Simulation summary

r2SCAN+rVV10 run on rhombohedral SrCeN2(10-14) covered by cubic TmMg(100) finished: minimum distance across the interface d_min = 2.19 Å, interfacial dipole shift = 1.35 eV
r2SCAN+rVV10 run on tetragonal InGaSb2(100) [zincblende (110)] covered by TaN(10-10) [P-6m2] finished: minimum distance across the interface d_min = 2.00 Å, interfacial dipole shift = 1.33 eV
HSE06 run on hexagonal ZnO(0001)A covered by hexagonal AlN(0001)B, fit 3 (remark: this method missed its lab check) finished: valence band step from ZnO to AlN = -0.43 eV, conduction band step from ZnO to AlN = 2.68 eV [lab value: the interface of AlN with ZnO: valence band offset 0.4 eV (in size, film, ZnO grown by plasma-enhanced MBE, XPS), conduction band offset 3.3 eV (AlN's edge is the higher, film, ZnO grown by plasma-enhanced MBE, XPS)]
r2SCAN+rVV10 run on R3m Sb2TeSe2(0001) on I4/mmm CsAuCl3(112) finished: ideal work of separation = 0.22 J/m², minimum distance across the interface d_min = 3.26 Å, interfacial dipole shift = -0.87 eV
r2SCAN+rVV10 with HSE06 band edges run on SiC(110) [F-43m] contacted by hexagonal MgB2(10-11) (remark: this method failed a lab check: a barrier's change between two metals on one substrate) finished: ΦBn = -0.05 eV, ΦBp = 2.28 eV
HSE06 run on tetragonal CuGaSe2(110) covered by cubic AlP(110) finished: valence band step from CuGaSe2 to AlP = -0.69 eV
r2SCAN+rVV10 with HSE06 band edges run on monoclinic NdCuS2(110) covered by rhombohedral LaCuO2(01-12) (remark: 4f levels left out) finished: valence band step from NdCuS2 to LaCuO2 = -1.23 eV, conduction band step from NdCuS2 to LaCuO2 = 0.52 eV
r2SCAN+rVV10 run on Fm-3m Co2FeAl(111) on C2/m Ni3Sn4(20-1) finished: ideal work of separation = 3.59 J/m², minimum distance across the interface d_min = 2.33 Å, work function difference (Co2FeAl minus Ni3Sn4) = -0.37 eV
r2SCAN run on amorphous HfSiO4 covered by Pd3W (remark: a learned potential made the glass; this method failed a lab check: effective work function on HfO₂) finished: EWF = 4.613 eV
r2SCAN+rVV10 run on orthorhombic MgB4(001) covered by orthorhombic RuAs2(010) finished: ideal work of separation = 2.16 J/m², minimum distance across the interface d_min = 2.08 Å, interfacial dipole shift = 0.74 eV
r2SCAN+rVV10 with HSE06 band edges run on tetragonal InGaP2(001) [zincblende (100)] covered by orthorhombic Cs2Se3(010) finished: valence band step from InGaP2 to Cs2Se3 = -1.24 eV, conduction band step from InGaP2 to Cs2Se3 = -1.38 eV
r2SCAN with hybrid band edges run on SiGe channel with an amorphous Si0.9P0.1O2.05 dielectric (remark: a learned potential made the glass; this method failed its lab check) finished: ΔEc (Si0.9P0.1O2.05 minus SiGe) = 3.314 eV, ΔEv (barrier for holes from SiGe into Si0.9P0.1O2.05) = 5.525 eV